## C8H10CdK2N2 (C2/c)
r²SCAN+rVV10 results
ΔE(VB1–VB2): 0.12 eV

## LiCa₂CuN₂ (P4₂/mnm)
DFT-r2SCAN results
magnitude of the Ca quadrupole coupling constant: 2.43 MHz
position of the highest-frequency peak in the calcium NQR spectrum: 0.521 MHz
electric field gradient Vzz at Cu: -13.4 ×10²¹ V/m²
Cu quadrupolar asymmetry parameter ηQ: 0.19
magnitude of the Cu quadrupole coupling constant: 71.5 MHz
position of the highest-frequency peak in the copper NQR spectrum: 35.9 MHz

## BaCu₂(PO₄)₂·H₂O (P2₁2₁2₁)
r²SCAN+U results
largest on-site spin moment (sphere-integrated): 0.73 μ_B
ΔE (lowest non-altermagnetic order minus lowest altermagnetic order): -1.8 meV per magnetic atom

## BaCaMgIn (F-43m)
DFT-r2SCAN results
bulk modulus: 26 GPa

## K3Mg2SnCl9 (P-3m1)
r²SCAN+rVV10 shifted to the HSE06 gap results
real part of the refractive index at 589 nm with the electric field perpendicular to c: 1.79
index of refraction along c at a wavelength of 589 nm: 1.82

## Sr2PtZn (P21/m)
DFT-r2SCAN results
real dielectric function ε1(633 nm): -2.2
imaginary dielectric function ε2(633 nm): 12

## Ni₁₂Pt₂Ge₇ (P-6)
DFT-r2SCAN results
computed band gap with SOC: 0.00 eV

## K2AgVS4 (Fddd)
DFT-HSE06 results
computed bandgap energy: 2.32 eV

## Sc₃Ti₂NbN₆ (C2/m)
DFT-r2SCAN results
number of electrons in occupied 2p states per N atom: 4.2
normalized first moment of the occupied N 2p projected density of states about EF: -4.89 eV

## V₂CS₂ (R-3m)
r²SCAN+rVV10 results
imaginary part of the interband dielectric function at 3 eV: 13
imaginary part of the interband dielectric function at 5 eV: 8.9

## K2CaNiF6 (Fm-3m)
DFT-HSE06 results
computed direct band gap: 6.71 eV

## BaMgSnAs₂ (Cmc2₁)
DFT-r2SCAN results
r²SCAN energy gap without spin-orbit interaction: 0.98 eV

## CrFe₂Ni₆ (Fmmm)
DFT-r2SCAN results
d ln M/d ln V: 1.05
incompressibility K: 188 GPa

## TiNb₆Pt (Amm2)
DFT-r2SCAN results
optical absorption per unit volume of a small spherical particle in water between 400 and 700 nm: 13 μm²/μm³
optical absorption per unit volume of a small spherical particle in water between 700 and 1350 nm: 2.7 μm²/μm³

## rubidium molybdenyl iodate (Pna2₁)
r²SCAN shifted to the HSE06 gap results
static index of refraction (electronic only): 2.02
high-frequency dielectric constant ε∞: 4.06
index of refraction n for 589 nm light: 2.08
long-wavelength refractive-index anisotropy: 0.093
Δn at 589 nm: 0.099
Abbe value: 20

## cubic titanium pyrophosphate (Pa-3)
r²SCAN with spin–orbit coupling results
VB spin splitting: 0.00 meV
VB spin-splitting coefficient α: 0.00 eV Å
conduction-band spin splitting Δc: 0.00 meV
conduction band spin splitting parameter αc: 0.00 eV Å